Computed values

Compound  Symmetry  Theory  Absorption of a small sphere in water (400 to 700 nm) [μm²/μm³]  Absorption of a small sphere in water (700 to 1350 nm) [μm²/μm³]
Cd$_2$Sr  Imma, orthorhombic  r2SCAN meta-GGA  26  5.3
Al$_4$Au$_3$Ca$_2$Ge  P$\bar{4}$m2, tetragonal  r2SCAN meta-GGA  21  4.4
CaIr$_3$Sn$_2$  P6/mmm, hexagonal  r2SCAN meta-GGA  23  4.8
Al$_2$LaPt$_4$Zn  R$\bar{3}$m, rhombohedral  r2SCAN meta-GGA  21  3.6
Al$_4$La$_2$Pt$_3$Rh  P$\bar{4}$m2, tetragonal  r2SCAN meta-GGA  22  5.7
tungsten dioxydiiodide  P4/mmm, tetragonal  r²SCAN+rVV10  31  3.8
Ag$_4$AuBa$_2$Ga$_3$  P$\bar{4}$m2, tetragonal  r2SCAN meta-GGA  29  5.4
AgAl$_2$Zn$_6$  C2/m, monoclinic  r2SCAN meta-GGA  8.4  4.3
Ge$_2$Rh$_2$Th  I4/mmm, tetragonal  r2SCAN meta-GGA  16  6.1
Al$_2$Pd$_4$ScY  P$\bar{6}$m2, hexagonal  r2SCAN meta-GGA  24  5.2
Y2PtB10  Pbam  r2SCAN meta-GGA  15  9.3
HfNb$_3$Ta$_2$  P4/mmm, tetragonal  r2SCAN meta-GGA  18  3.6
Pd2CuAu2  C2/m  r2SCAN meta-GGA  21  4.9
ordered RhIn$_{0.75}$Al$_{0.25}$  P4/mmm, tetragonal  r2SCAN meta-GGA  19  6.2
Pt3GaSi2  P21/m  r2SCAN meta-GGA  14  5.5
NbNiSn  P63/mmc  r2SCAN meta-GGA  13  5.5